Computed values

According to r²SCAN+rVV10, the (101) surface of stannite Cu2HgSiTe4 [I-42m] has a surface energy of 0.49 J/m².
At the r²SCAN level, orthorhombic ClNZn$_{2}$(2 1 0) surface [Pna2$_{1}$, #33] shows a surface energy of 0.76 J/m².